Calculated properties

| Compound | System | Functional | Remark | Most stable defect charge state with the Fermi energy at the amorphous Si₃N₄ valence-band edge [e] | Stable charge state with the Fermi level at the conduction band minimum of a-Si₃N₄ [e] |
|---|---|---|---|---|---|
| O vacancy near the interface of a SiO₂ layer on top of Si₃N₄ | 4.1 Å into the amorphous SiO2 from interface 2, at a site bonded to 2 Si | r2SCAN | one site in one model; shallow levels aren't counted; includes a wider rearrangement of the stack | 2 | -2 |